First-principles data

PBE+D3(BJ) gives W4PS5Se2 (Cm) (middle pair) a closest separation of the P atom pair of 4.550 Å.